GW (G0W0 from r2SCAN) run on ZnCd5SSe5 (P3m1), biaxially strained by -2% in the (0001) plane finished: calculated bandgap = 1.52 eV
HSE06 run on C10H22MnN4O16P4 (P-1), P = 5 GPa finished: maximum local spin moment = 4.382 μ_B
LDA+U run on VGeO4 (I41md) finished: maximum local spin moment = 1.020 μ_B
SevenNet-0 (machine-learned potential) run on ordered Rb0.5Na0.5BiTi2O6 (Amm2) finished: mean atomic volume = 14.1 Å³ per atom
r2SCAN run on In4PAsSb2 (C2) finished: E − E(I-42m ordering) = -19.61 meV per atom
PBEsol run on B7P2AsSb4 (R3m) finished: ΔEf = 0.21 eV atom⁻¹
evGW0@PBEsol run on Al3B3N3SbP2 (P31m) finished: calculated bandgap = 1.41 eV
PBEsol run on AlFe (Pnma) finished: unit-cell edge length a = 4.601 Å, b lattice parameter = 4.184 Å, c lattice constant = 5.144 Å, calculated density = 5.556 g/cc, avg. NN distance rNN = 2.510 Å, smallest separation between any iron atom and another atom = 2.510 Å; vs experiment: AlFe (Pm-3m): density 5.56 g/cm³
PBEsol run on WO3 (P-421m) (remark: doubtful) finished: effective mass of electrons = 0.33 m_e; vs experiment: WO3 (P21/c): electron mass 0.9 m_e (298 K, approximate value)
HSE12s run on Ca4Sb2S (I-42d), biaxially strained by +1% in the (001) plane finished: calculated smallest valence-to-conduction band gap at the same k-point = 1.781 eV
HSE06 run on AlZn4Sc5 (P4/mmm) finished: mean atomic volume = 18.9 Å³ per atom
HSEsol run on AlAsO4 (C2221), biaxially strained by -3% in the (001) plane finished: calculated smallest valence-to-conduction band gap at the same k-point = 6.161 eV
PBEsol run on PtV2Nb2 (P2/m) finished: electronic DOS in a window of about ±0.4 eV centered on the Fermi energy = 1.132 states/eV per atom
B3LYP run on Rb2CsYF6 (Fm-3m) finished: calculated smallest valence-to-conduction band gap at the same k-point = 7.508 eV, median optical transition energy = 16.01 eV
PET-MAD-S 1.6 (machine-learned potential) run on Nb2Ta2SiC2 (R3m), R3m ordering, 29% unlike pairs finished: relative energy vs. the R3m ordering with 43% heteroatomic pairs = -1.819 meV per atom
HSE06 run on MnSe (P63/mmc), udud magnetic order finished: net spin moment = 0.00 μ_B/atom
r2SCAN run on ordered Ba0.5Ca0.5AuAs (P-3m1) finished: ΔEf = -1.05 eV atom⁻¹
r2SCAN run on GaTi3 (Cmcm), at the lattice parameters of Ti3Pb finished: avg. NN distance rNN = 2.892 Å, average distance from the Ga site to its 12 nearest neighbors = 2.952 Å
PBEsol+DMFT run on ZnPt3Mn2 (P-3m1), at the lattice parameters of Mn2Co3Zn finished: max. long-lived d moment (PM state) = 3.499 μ_B, max. instantaneous d moment = 3.657 μ_B
r2SCAN run on In3CuAg12 (P4/mmm) finished: mean atomic volume = 17.8 Å³ per atom
HSE06 run on CaZrNb2O8 (I-4m2), +1.5% shear strain between [110] and [001] finished: calculated bandgap = 4.82 eV
GW (G0W0 from PBEsol) run on CsCl-type CoSi (Pm-3m), -3% biaxial strain in the (001) plane finished: calculated bandgap = 0.00 eV
r2SCAN run on L12 TiPd3 (Pm-3m), -3% biaxial strain in the (111) plane, other dimensions held finished: avg. NN distance rNN = 2.674 Å, shortest Ti–X distance (X in the first shell) = 2.674 Å, longest Ti bond length in the first coordination shell = 2.729 Å
r2SCAN run on Cu3W (Immm) finished: bulk modulus B = 214 GPa